{"compound": "PtPdNi2Si4", "space_group": "Pm", "system": "biaxially strained by -1% in the (100) plane", "method": "GGA-PBE", "density of states within about 0.2 eV of the Fermi level [states/eV per atom]": 0.270, "energy relative to the unstrained cell [meV/atom]": 2.480, "mean in-plane stress, positive in tension [GPa]": -2.788}